- MgV2O5 (Cmcm), ε_[001] = +1.2%, uniaxial: DFT (r2SCAN) maximum local spin moment 1.024 μ_B, E(ε) − E(0) 0.540 meV atom⁻¹, tension-positive uniaxial stress 1.308 GPa